electron-induced heterolytic cleavage VOF3 → VF3⁺ + O⁻ in the gas phase
functional: r2SCAN-D4//ωB97X-D3(BJ)
remark: not checked against measurements
thermochemical threshold energy at 0 K: 14.44 eV

bare Ru(0001), reaction Hf(OiPr)4 → C12H27HfO4* + H* (by C-H scission; Hf(OiPr)4 = tetraisopropoxohafnium) at a full inhibitor layer of butanethiol (bound by BuSH → C4H9S* + ½ H2; 5.7 per nm²), less one molecule per cell,, 1.57 nm² cell
functional: r2SCAN+rVV10
remark: an unconfirmed saddle
Bader charge of the reacting C atom at the transition state: -0.16 e
Bader charge of the reacting H atom at the transition state: -0.06 e